Calculated properties

- SrHfO3 (perovskite, 8 f.u. cell, 1 Zn in place of Hf, 2 La in place of Sr), lowest arrangement found, stress-free, space group P1: PBEsol (remark: not checked against measurements) lowest Γ-point optical phonon frequency (40-atom cell, no LO-TO splitting) 58 cm⁻¹, Gamma-point frequency of the top optical branch (40-atom cell, nonanalytic term omitted) 790 cm⁻¹